{"compound": "Bi₂O₂Se", "space_group": "I4/mmm", "system": "(110) in-plane biaxial strain of +3%, no out-of-plane cell relaxation", "method": "r2SCAN", "energy relative to the unstrained structure [meV/atom]": 18.28, "average of the two in-plane principal stresses (tension taken as positive) [GPa]": 5.115}
{"compound": "V₂Mg₃O₈", "space_group": "Cmce", "system": "(100)-plane biaxial strain: +1.5%", "method": "PBEsol", "energy relative to the unstrained structure [meV/atom]": 3.630, "average of the two in-plane principal stresses (tension taken as positive) [GPa]": 3.466}
{"compound": "AlBNP", "space_group": "Pmc2₁", "system": "(100)-plane biaxial strain: +1.5%", "method": "r2SCAN", "energy relative to the unstrained structure [meV/atom]": 5.907, "average of the two in-plane principal stresses (tension taken as positive) [GPa]": 5.524}
{"compound": "ZnHg₃SeTe₃", "space_group": "Pmm2", "system": "(001)-plane biaxial strain: +2.4%", "method": "GAM", "energy relative to the unstrained structure [meV/atom]": 3.881, "average of the two in-plane principal stresses (tension taken as positive) [GPa]": 0.776}